Calculated properties

Crystal; Space group; System; lab value; Method; Result
Co8Nb3Ti; P-4m2, #115; -; -; MACE-MPA-0 (machine-learned potential); lowest zone-center optical phonon frequency (negative if imaginary) 66.73 cm⁻¹
AuInMgY; F-43m, #216; -; -; PET-OMat-S (machine-learned potential); lowest zone-center optical phonon frequency (negative if imaginary) 58.50 cm⁻¹
Cd2SeTe; P3m1, #156; ε_biax = +3% in the (0001) plane; -; PET-OMat-S (machine-learned potential); lowest zone-center optical phonon frequency (negative if imaginary) 32.33 cm⁻¹
4H-SiC; P63mc; -; electronic permittivity 6.56 (4H, in the basal plane); PBEsol; "lowest zone-center optical phonon frequency (negative if imaginary) 188.5 cm⁻¹; mean electronic dielectric constant ε∞ 7.195"
AlMoN2; P-3m1, #164; in the unit cell of CrMoN2; -; revPBE; lowest zone-center optical phonon frequency (negative if imaginary) 223.7 cm⁻¹
CN2NbTi2; P3m1, #156; -; -; MACE-MPA-0 (machine-learned potential); lowest zone-center optical phonon frequency (negative if imaginary) 120.9 cm⁻¹
GeLu2Ru2Si; Pmn21, #31; -; -; PET-OMAD-S (machine-learned potential); lowest zone-center optical phonon frequency (negative if imaginary) 84.88 cm⁻¹
wurtzite CdS; -; ε_biax = -2.4% in the (0001) plane; -; LDA; lowest zone-center optical phonon frequency (negative if imaginary) 37.89 cm⁻¹
C5GeSi4; I-4m2, #119; -; -; PET-OMat-S (machine-learned potential); lowest zone-center optical phonon frequency (negative if imaginary) 179.8 cm⁻¹
InN; -; uniaxial strain ε = -0.5% along [0001]; -; PBEsol; lowest zone-center optical phonon frequency (negative if imaginary) 83.94 cm⁻¹
gamma-CuBr; F-43m; +1.6% uniaxial strain along [110], other dimensions held; -; BLYP; lowest zone-center optical phonon frequency (negative if imaginary) 99.21 cm⁻¹
α-Ti; -; -; -; PET-OMAD-S (machine-learned potential); lowest zone-center optical phonon frequency (negative if imaginary) 135.9 cm⁻¹
AgCl2Na; R-3m, #166; -; -; PBE; "lowest zone-center optical phonon frequency (negative if imaginary) 69.08 cm⁻¹; mean electronic dielectric constant ε∞ 3.357; directionally averaged long-wavelength refractive index 1.832; birefringence (ne − no) -0.060"
CdHgSe3Zn; Imm2, #44; -; -; PET-OMat-S (machine-learned potential); lowest zone-center optical phonon frequency (negative if imaginary) 29.79 cm⁻¹
O5Ta2; Pmmn, #59; ε_biax = +0.75% in the (001) plane; -; PET-OMat-S (machine-learned potential); lowest zone-center optical phonon frequency (negative if imaginary) 23.53 cm⁻¹
Na2TaNbO6; R3; -1.5% biaxial strain in the (0001) plane; -; SevenNet-0+D3(BJ) (machine-learned potential); lowest zone-center optical phonon frequency (negative if imaginary) 87.96 cm⁻¹